{"compound": "Zr3TaWC5", "space_group": "Cm", "method": "optPBE-vdW", "density of states within about 0.4 eV of the Fermi level [states/eV per atom]": 0.274}
{"compound": "K2IrF6", "space_group": "P-3m1", "system": "neutral Ir-on-K antisite, 27-atom cell", "method": "r2SCAN meta-GGA", "net spin moment of the cell [μB]": 1, "largest spin moment on one atom [μB]": 0.195}
{"compound": "orthorhombic Cu10Al3ZnGa2", "space_group": "Amm2, No. 38", "method": "DFT (PBEsol)", "density of states within about 0.4 eV of the Fermi level [states/eV per atom]": 0.214}
{"compound": "cubic Sc2Pd", "space_group": "Fd-3m, No. 227", "method": "HSE06 hybrid DFT", "theoretical gap between filled and empty levels [eV]": 0.000}
{"compound": "rhombohedral CaScSe2", "space_group": "R-3m, No. 166", "system": "(10-10) surface, 4.5 Å thick film", "method": "SOGGA", "density of states within about 0.2 eV of the Fermi level [states/eV per atom]": 0.757}
{"compound": "trigonal BaGeOsO6", "space_group": "P312, No. 149", "system": "(11-20) surface, 10.3 Å thick film", "method": "HSE06 hybrid DFT", "theoretical smallest direct gap [eV]": 2.001}
{"compound": "tetragonal Zr4GeSi", "space_group": "P4/mcc, No. 124", "system": "neutral antisite Ge on the Si sublattice, 24-atom cell, μ_i = μ_i(pure element)", "method": "r2SCAN meta-GGA", "formation energy [eV]": 0.08}
{"compound": "Mo2CoB2", "system": "(100) film, about 11 Å thick", "method": "DFT (PBEsol)", "lattice constant a [Å]": 4.519, "lattice constant b [Å]": 7.048, "mean distance to the nearest neighbour [Å]": 2.052, "height between the outermost atoms [Å]": 9.329}